{"compound": "InGaTe3 (indium gallium telluride)", "space_group": "#1", "method": "RS-DDH", "theoretical max. energy gap near EF [eV]": 1.034, "theoretical energy of the lowest unoccupied state relative to the highest occupied state [eV]": 1.034}
{"compound": "chalcopyrite CuAlSe2", "system": "silver at the copper position, with 10% silver", "measured": "undoped CuAlSe2 (chalcopyrite, I-42d): band gap 2.65 eV (110 K)", "method": "N12-SX", "remark": "doubtful: the k-mesh, or the interpolation on it, may be too coarse", "theoretical max. energy gap near EF [eV]": 2.366, "theoretical energy of the lowest unoccupied state relative to the highest occupied state [eV]": 2.366}
{"compound": "Tl3TiOF5", "space_group": "#1", "system": "antimony at the titanium position, 1/4 substitution", "method": "HSE", "theoretical max. energy gap near EF [eV]": 1.969, "theoretical energy of the lowest unoccupied state relative to the highest occupied state [eV]": 1.146, "net magnetic moment of the simulation cell (spin only) [Bohr magnetons]": 1, "largest atomic spin magnetic moment [Bohr magnetons]": 0.176}
{"compound": "Cu2ZnSiSe4", "space_group": "I-42m", "system": "neutral Si vacancy, 32-atom cell", "measured": "undoped Cu2ZnSiSe4 (wurtz-stannite, Pmn21): band gap 2.2 eV (300 K, indirect)", "method": "GGA-PBEsol", "theoretical max. energy gap near EF [eV]": 0.434, "theoretical energy of the lowest unoccupied state relative to the highest occupied state [eV]": 0.000}
{"compound": "MgPbSe2 (magnesium lead selenide)", "space_group": "#12", "system": "sulfur at the selenium position (next to 3 Mg and 3 Pb), 1/16 substitution", "method": "HSE12s", "theoretical max. energy gap near EF [eV]": 1.227, "theoretical energy of the lowest unoccupied state relative to the highest occupied state [eV]": 1.227}
{"compound": "Sr2Bi2O5", "space_group": "Pnma", "method": "HSE03", "theoretical max. energy gap near EF [eV]": 3.062, "theoretical energy of the lowest unoccupied state relative to the highest occupied state [eV]": 3.062}
{"compound": "WAlO4", "space_group": "C2/m", "system": "Zr substituting for Al, 1 in 6", "method": "GGA-PBEsol", "remark": "doubtful: the moment doesn't fit the electron count, so bands are partly filled on this k-mesh", "theoretical max. energy gap near EF [eV]": 1.007, "theoretical energy of the lowest unoccupied state relative to the highest occupied state [eV]": 0.000}
{"compound": "MgZrTiO5 (magnesium zirconium titanium oxide)", "space_group": "#8", "method": "HSE12", "theoretical max. energy gap near EF [eV]": 5.245, "theoretical energy of the lowest unoccupied state relative to the highest occupied state [eV]": 5.245}